DFT results

With r2SCAN+rVV10, we obtain for a surface Cu atom (bonded to 8 Cu, and to Cl of the adsorbate; 0.1 Å above the adsorbate-free surface's top heavy atom; one of 6 alike) beside reacted SiCl4 (split into Cl3Si (on Cu) and Cl (on Cu)) on adsorbate-free Cu (100) facet (coverage = 0.99/nm2) (remark: other products may be lower) a minimum bond distance r_min(Cu–Cu) of 2.52 Å, a maximum Cu–Cu bond length of 2.56 Å and a distance from surface Cu to the bonded Cl atom of the adsorbate of 2.53 Å.